Formula & Symmetry & Case & Theory & Result \\
\hline
YCu$_{4}$P$_{2}$ & P4$_{2}$/mnm, tetragonal & (110) surface, slab: large & RPBE & H adsorption energy (RPBE) -0.816 eV \\
CuIn$_{3}$ & P2$_{1}$/m, monoclinic & - & DFT (r2SCAN) & G 9 GPa; Young's modulus (Y) 25 GPa \\
KSrBi$_{2}$ & P4/mmm, tetragonal & (001) surface & DFT (r2SCAN) & surface energy σ 0.29 J m⁻² \\
Sr2CeO4 & Pbam & (010) surface, on: anion & DFT (r2SCAN) & adsorption energy of atomic hydrogen on a surface anion -0.01 eV \\